Computed values

1. the aqueous cleavage of the Sn-O bond of Sn(OH)3-OIn(OH)2(H2O) (a cluster model of an oxide of In, Ga, Zn or Sn, such as IGZO or ITO) by H3PO4, 3 further explicit waters, etchant at 1 mol/L, a path on which the metal first binds the new group: ωB97M-V/SMD//B3LYP-D4 (remark: this method missed its lab check; includes the metal's uptake of water; the metal may hold too few waters; forms with a further bridge, which can be much lower, were left out) electronic energy of the hydrogen-transfer transition state (TS2) referenced to the infinitely separated reactants -192.4 kJ/mol, ΔE<sub>el</sub> of INT2 vs. separated reactants (scissile bond intact, new non-aqua ligand on the metal) -192.3 kJ/mol, third-step (Sn–O bond scission) transition-state electronic energy relative to the reactants at infinite separation -181.7 kJ/mol
2. oxalic acid cleavage of the W-O bond in WO<sub>2</sub>(OH)-OWO<sub>2</sub>OH, a cluster model of WO<sub>3</sub>, in aqueous solution, 3 extra explicit H2O, [etchant] = 1 M, incoming ligand coordinates to the metal first: ωB97M-V/SMD//B3LYP-D4 (remark: this method missed its lab check; no saddle was found, so a constrained structure stands in for it; includes the metal's uptake of water; the metal may hold too few waters; forms with a further bridge, which can be much lower, were left out) ΔE‡_elec (separated reactants → TS2, W–O bond formation) -93.4 kJ/mol
3. the aqueous cleavage of the Sc-O bond of Sc(OH)2(H2O)-OSc(OH)2(H2O) (a cluster model of Sc2O3) by H3PO4, 3 further explicit waters, etchant at 1 mol/L, a path on which the metal first binds the new group: ωB97M-V/SMD//B3LYP-D4 (remark: this method missed its lab check; includes the metal's uptake of water; the metal may hold too few waters; forms with a further bridge, which can be much lower, were left out) relative electronic energy of transition state 2 (Sc-O scission and H transfer, separated reactants as zero) -206.0 kJ/mol
4. aqueous peracetic acid with HF oxidizing the Ge-Ge bond of the germanium model cluster Ge(GeH<sub>3</sub>)<sub>2</sub>(OH)-GeH<sub>3</sub>, nonconcerted oxidation, 3 additional explicit H₂O, 1 M preformed etchant complex: ωB97M-V/SMD//B3LYP-D4 (remark: this method missed its lab check; probably too high, as this functional overestimates saddles with a long O-O bond) electronic energy of the second transition state relative to the separated reactants (2 Ge-O bonds form, Ge-Ge breaks and O-O breaks) 53.3 kJ/mol
5. H<sub>2</sub>O<sub>2</sub>-induced oxidation in water of the In–Sb linkage in an In(OH)<sub>2</sub>(H<sub>2</sub>O)–SbH<sub>2</sub> cluster representing InSb, stepwise oxidation mechanism, 3 additional explicit waters, etchant concentration 1 mol/L: ωB97M-V/SMD//B3LYP-D4 (remark: this method missed its lab check; probably too high, as this functional overestimates saddles with a long O-O bond; includes the metal's uptake of water; the metal may hold too few waters) second-TS electronic energy referenced to the separated reactants, Sb-O forms, In-Sb breaks, O-O breaks and H transfer 35.2 kJ/mol
6. the aqueous cleavage of the Ge-O bond of Ge(SiH3)3-OH (a cluster model of SiGe) by HCl, 3 further explicit waters, etchant at 1 mol/L, its parts already together, associative path: ωB97M-V/SMD//B3LYP-D4 (remark: this method missed its lab check; no saddle was found, so a constrained structure stands in for it) ΔE(TS2, Ge–O cleavage) relative to separated reactants -63.9 kJ/mol
7. the aqueous oxidation of the Si-C bond of Si(OH)2F-CH2SiH3 (a cluster model of SiC or SiCO) by peracetic acid, 3 further explicit waters, etchant at 1 mol/L, multistep oxidation: ωB97M-V/SMD//B3LYP-D4 (remark: this method missed its lab check; probably too high, as this functional overestimates saddles with a long O-O bond) second-TS electronic energy referenced to the separated reactants, C-O forms, Si-C breaks, O-O breaks and H transfer 82.1 kJ/mol
8. aqueous oxidation of the Si-C bond in Si(OH)F<sub>2</sub>-CH<sub>2</sub>SiH<sub>3</sub>, a cluster model of SiC or SiCO, by the HO<sub>2</sub>⁻ anion, stepwise oxidation mechanism, 3 additional explicit waters, etchant concentration 1 mol/L: ωB97M-V/SMD//B3LYP-D4 (remark: this method missed its lab check; probably too high, as this functional overestimates saddles with a long O-O bond) ΔE<sub>TS2</sub> vs. isolated reactants, C-O formation + Si-C scission + O-O scission 33.7 kJ/mol